Computed values

Q: What does r2SCAN+rVV10 give for Zn4Te3Se (space group P-43m) (T = 600 K)?
A: The cubic anharmonicity of the forces at classical thermal amplitudes as a percentage of the harmonic term is 29, the 100 × τ_4ph⁻¹/τ_total⁻¹ for heat-carrying modes is 28 and the off-diagonal contribution to lattice thermal conductivity in percent is 3.

Task: estimate the r²SCAN result for AlGaSrS4 (space group P4/nbm) (T = 300 K).
Answer: cubic anharmonicity of the forces at classical thermal amplitudes as a percentage of the harmonic term 17, 100 × τ_4ph⁻¹/τ_total⁻¹ for heat-carrying modes 9 and off-diagonal contribution to lattice thermal conductivity in percent 5

Q: What does r²SCAN give for rock-salt zirconium monocarbide (space group Fm-3m) (T = 300 K)?
A: The cubic anharmonicity of the forces at classical thermal amplitudes as a percentage of the harmonic term is 10, the 100 × τ_4ph⁻¹/τ_total⁻¹ for heat-carrying modes is 4 and the off-diagonal contribution to lattice thermal conductivity in percent is 0.00.

Q: What does r²SCAN give for rhombohedral gadolinium oxyfluoride (T = 300 K)?
A: The cubic anharmonicity of the forces at classical thermal amplitudes as a percentage of the harmonic term is 15, the 100 × τ_4ph⁻¹/τ_total⁻¹ for heat-carrying modes is 5 and the off-diagonal contribution to lattice thermal conductivity in percent is 4.

Q: What does r2SCAN+U give for CrSnAsO6 (space group P42nm) (at 600 K)?
A: The cubic anharmonicity of the forces at classical thermal amplitudes as a percentage of the harmonic term is 16, the 100 × τ_4ph⁻¹/τ_total⁻¹ for heat-carrying modes is 6 and the off-diagonal contribution to lattice thermal conductivity in percent is 5.

Task: estimate the r²SCAN result for AlScN2 (space group Pmc2_1) (T = 600 K).
Answer: cubic anharmonicity of the forces at classical thermal amplitudes as a percentage of the harmonic term 20, 100 × τ_4ph⁻¹/τ_total⁻¹ for heat-carrying modes 7 and off-diagonal contribution to lattice thermal conductivity in percent 1

Q: What does r²SCAN give for YbPrS3 (space group Cmcm) (T = 600 K)?
A: The cubic anharmonicity of the forces at classical thermal amplitudes as a percentage of the harmonic term is 26, the 100 × τ_4ph⁻¹/τ_total⁻¹ for heat-carrying modes is 15 and the off-diagonal contribution to lattice thermal conductivity in percent is 10.

Task: estimate the r2SCAN+rVV10 result for Ca4Se3S (space group P4/mmm) (T = 600 K).
Answer: cubic anharmonicity of the forces at classical thermal amplitudes as a percentage of the harmonic term 24, 100 × τ_4ph⁻¹/τ_total⁻¹ for heat-carrying modes 16 and off-diagonal contribution to lattice thermal conductivity in percent 4

Q: What does r2SCAN+rVV10 give for BiLaBa3S6 (space group R-3c) (T = 300 K)?
A: The cubic anharmonicity of the forces at classical thermal amplitudes as a percentage of the harmonic term is 18, the 100 × τ_4ph⁻¹/τ_total⁻¹ for heat-carrying modes is 5 and the off-diagonal contribution to lattice thermal conductivity in percent is 18.

Task: estimate the r2SCAN+U result for VMgF4 (space group Cmmm) (T = 600 K).
Answer: cubic anharmonicity of the forces at classical thermal amplitudes as a percentage of the harmonic term 29, 100 × τ_4ph⁻¹/τ_total⁻¹ for heat-carrying modes 19 and off-diagonal contribution to lattice thermal conductivity in percent 7

Q: What does r²SCAN give for Zn3MnSe4 (space group I-42m) (at 300 K)?
A: The cubic anharmonicity of the forces at classical thermal amplitudes as a percentage of the harmonic term is 21, the 100 × τ_4ph⁻¹/τ_total⁻¹ for heat-carrying modes is 16 and the off-diagonal contribution to lattice thermal conductivity in percent is 1.

Task: estimate the r2SCAN+rVV10 result for strontium astatide (space group P-3m1) (T = 300 K).
Answer: cubic anharmonicity of the forces at classical thermal amplitudes as a percentage of the harmonic term 27, 100 × τ_4ph⁻¹/τ_total⁻¹ for heat-carrying modes 22 and off-diagonal contribution to lattice thermal conductivity in percent 3

Task: estimate the r²SCAN result for magnesium sulphide (space group R3m) (T = 600 K).
Answer: cubic anharmonicity of the forces at classical thermal amplitudes as a percentage of the harmonic term 29, 100 × τ_4ph⁻¹/τ_total⁻¹ for heat-carrying modes 23 and off-diagonal contribution to lattice thermal conductivity in percent 4

Q: What does r²SCAN give for LaAlP2O8 (space group P-3) (T = 600 K)?
A: The cubic anharmonicity of the forces at classical thermal amplitudes as a percentage of the harmonic term is 18, the 100 × τ_4ph⁻¹/τ_total⁻¹ for heat-carrying modes is 27 and the off-diagonal contribution to lattice thermal conductivity in percent is 41.

Q: What does r²SCAN give for yttrium zirconate (space group C2/m) (T = 300 K)?
A: The cubic anharmonicity of the forces at classical thermal amplitudes as a percentage of the harmonic term is 15, the 100 × τ_4ph⁻¹/τ_total⁻¹ for heat-carrying modes is 20 and the off-diagonal contribution to lattice thermal conductivity in percent is 10.

Q: What does r²SCAN give for SrGeIrO6 (space group P-31c) (T = 600 K)?
A: The cubic anharmonicity of the forces at classical thermal amplitudes as a percentage of the harmonic term is 19, the 100 × τ_4ph⁻¹/τ_total⁻¹ for heat-carrying modes is 9 and the off-diagonal contribution to lattice thermal conductivity in percent is 10.

Task: estimate the r2SCAN+U result for MgNi4O8 (space group R-3m) (at 300 K).
Answer: cubic anharmonicity of the forces at classical thermal amplitudes as a percentage of the harmonic term 13, 100 × τ_4ph⁻¹/τ_total⁻¹ for heat-carrying modes 3 and off-diagonal contribution to lattice thermal conductivity in percent 1

Task: estimate the r²SCAN result for marcasite-type ruthenium diarsenide (T = 300 K).
Answer: cubic anharmonicity of the forces at classical thermal amplitudes as a percentage of the harmonic term 12, 100 × τ_4ph⁻¹/τ_total⁻¹ for heat-carrying modes 6 and off-diagonal contribution to lattice thermal conductivity in percent 0.00

Q: What does r²SCAN give for MgRuIrO6 (space group P-31c) (at 300 K)?
A: The cubic anharmonicity of the forces at classical thermal amplitudes as a percentage of the harmonic term is 15, the 100 × τ_4ph⁻¹/τ_total⁻¹ for heat-carrying modes is 2 and the off-diagonal contribution to lattice thermal conductivity in percent is 2.

Q: What does r²SCAN give for lanthanum vanadate (space group P4/nbm) (T = 300 K)?
A: The cubic anharmonicity of the forces at classical thermal amplitudes as a percentage of the harmonic term is 15, the 100 × τ_4ph⁻¹/τ_total⁻¹ for heat-carrying modes is 4 and the off-diagonal contribution to lattice thermal conductivity in percent is 6.

Q: What does r²SCAN give for strontium orthosilicate (space group Fddd) (T = 300 K)?
A: The cubic anharmonicity of the forces at classical thermal amplitudes as a percentage of the harmonic term is 15, the 100 × τ_4ph⁻¹/τ_total⁻¹ for heat-carrying modes is 6 and the off-diagonal contribution to lattice thermal conductivity in percent is 7.

Q: What does r2SCAN+rVV10 give for LaRbSeS (space group R3m) (T = 600 K)?
A: The cubic anharmonicity of the forces at classical thermal amplitudes as a percentage of the harmonic term is 29, the 100 × τ_4ph⁻¹/τ_total⁻¹ for heat-carrying modes is 17 and the off-diagonal contribution to lattice thermal conductivity in percent is 6.

Q: What does r²SCAN give for Bi2NdO4I (space group P4/mmm) (T = 600 K)?
A: The cubic anharmonicity of the forces at classical thermal amplitudes as a percentage of the harmonic term is 23, the 100 × τ_4ph⁻¹/τ_total⁻¹ for heat-carrying modes is 22 and the off-diagonal contribution to lattice thermal conductivity in percent is 12.

Q: What does r²SCAN give for Pt5Al3 (space group Pbam) (at 300 K)?
A: The cubic anharmonicity of the forces at classical thermal amplitudes as a percentage of the harmonic term is 18, the 100 × τ_4ph⁻¹/τ_total⁻¹ for heat-carrying modes is 11 and the off-diagonal contribution to lattice thermal conductivity in percent is 12.